reduced-density amorphous InGaZnO4 (ρ = 5.24 g cm⁻³), In atom (bonded to 6 O; 3.86 Å from the defect) at an O vacancy (charge 0; the missing O was bonded to 1 In, 2 Ga and 1 Zn; nearest metals Zn at 1.7 Å, Ga at 1.8 Å, Ga at 1.9 Å, In at 2.5 Å and Zn at 3.7 Å)
functional: HSE06 on r²SCAN geometries
remark: such values missed their lab check, which had only other elements; a learned potential made the glass
quadrupole coupling C_Q of ¹¹⁵In: 313 MHz